First-principles data

With r²SCAN, we obtain for interstitial C at the (103)[010] symmetric tilt grain boundary in C11b WSi2 (most stable interstitial segregation site, A = 1.00 nm² per solute atom) (remark: not checked against measurements) a segregation energy from an interstitial site in bulk WSi2 (negative if bound) of -2.84 eV.

Calculations on F incorporated interstitially at the interface of a commensurate heterostructure of tetragonal WSi2(110) and Ta-terminated WC-type TaN(0001) (solute at the most stable interstitial site, one per 0.71 nm², 4:9 coincidence cell, 0.2° rotation, TaN strained by 3.1% and 2.3%) with r²SCAN (remark: not checked against measurements; an idealized interface, with no sites tried inside the TaN) yield a segregation energy from an interstitial site in bulk WSi2 (negative if bound) of -4.55 eV.

Calculations on the t-WSi2(110)/Si-terminated 3C-SiC(111) coincidence interface containing interstitial N (interfacial solute density of one atom per 0.71 nm², 4:9 surface cells in coincidence at 0.2°, SiC side strained by -1.7% and -2.5%) with PBEsol (remark: not checked against measurements; an idealized interface, with no sites tried inside the SiC) yield a segregation energy from an interstitial site in bulk WSi2 (negative if bound) (most stable site) of -3.62 eV.